DFT results

HSE06 predicts that Ag migration by the interstitial mechanism in 3C-SiC [F-43m] (path: the lowest for long-range travel, charge +1) (remark: a rival form or path lies close; not checked against measurements) has a lowest principal value of the migration dipole tensor, P_saddle − ⟨P_ground⟩ with the ground state averaged over its orientations (positive when it dilates the lattice) of -12.6 eV, an intermediate principal value of the saddle-point elastic dipole tensor relative to the orientation-averaged ground state (positive = expansive) of -4.9 eV and a largest eigenvalue of ΔP_ij = P_ij(saddle) − ⟨P_ij(ground state)⟩ averaged over orientations (positive for lattice expansion) of 21.0 eV.